ErH2O2Cl (space group No. 11), Lu(Er), 1 in 4 by HLE17 -> total spin magnetic moment of the cell 9 μB, maximum atom-resolved spin moment 2.716 μB
Ba3W2O9 (space group R-3c), Lu substituting for Ba, 1 in 6 by r2SCAN meta-GGA -> total spin magnetic moment of the cell 1 μB, maximum atom-resolved spin moment 0.202 μB
MgCoCrS4 (space group No. 74), Nb(Cr), 1 in 4 by DFT (PBEsol) (remark: doubtful: the moment doesn't fit the electron count, so bands are partly filled on this k-mesh) -> total spin magnetic moment of the cell 7.111 μB, maximum atom-resolved spin moment 2.649 μB
Ca2NiN2 (space group I4/mmm), Pd substituting for Ni, 1 in 6 by DFT (PBEsol) (remark: doubtful: it relaxed to a cell whose proportions differ from the given one's by over 8%) -> total spin magnetic moment of the cell 0.206 μB, maximum atom-resolved spin moment 0.934 μB